DFT results

VNbSe<sub>4</sub> (vanadium niobium selenide) in P-6m2, neutral Nb vacancy, periodic cell with 24 atoms
functional: LDA
average DOS within approximately ±0.4 eV of the Fermi level: 0.630 states/eV per atom
spin polarization P close to the Fermi level: -7.17 %
net spin magnetization integrated over the cell: 2.271 μ_B
maximum spin magnetic moment on a single atom: 0.553 μ_B

LiPd<sub>2</sub>Sn intermetallic in Fm-3m
functional: LDA
calculated band-gap energy: 0.00 eV